Computed values

- slab model of the monoclinic HfO2 (-101) surface (P21/c, free-standing, 8 cation layers), after adsorption of 5 H2O per 35 Å² on each of the two surfaces: r2SCAN+rVV10 (remark: not checked against measurements; some molecules are loosely bound and turn easily; sensitive to the arrangement of H) ⟨dM–O⟩ for μ_3-O at the higher-E_vac surface 2.10 Å, average Bader charge of O bonded to 3 cations at the surface with the higher vacuum level -1.30 e, mean bond length of OH with 1 nearest-neighbour cation at the face of higher vacuum energy 2.13 Å, average Bader charge q(OH) at sites with 1 nearest-neighbour cation on the face of higher vacuum level -0.70 e, mean bond distance of OH bridging 2 cations on the side with the higher vacuum level 2.24 Å, mean net charge per OH from Bader analysis (bound to 2 cations, higher-vacuum-level face) -0.71 e
- free-standing ZrO2 slab (parent phase: polar orthorhombic Pca21, orientation: (001), cation layers: 8), polar axis along c, uptake of 2 H2O per face per 27 Å² cell, face polarity as cut: r2SCAN+rVV10 (remark: not checked against measurements; the film left that phase as it relaxed, and what it became depends on the search) mean cation–O bond length for 3-coordinate O on the negatively polarized surface 2.07 Å, mean Bader charge on O atoms coordinated to 3 cations on the negatively poled surface -1.30 e, mean metal–OH distance for OH bonded to 2 metal atoms at the negative polar face 2.20 Å, mean q_Bader of OH bound to 2 cations (P− surface) -0.70 e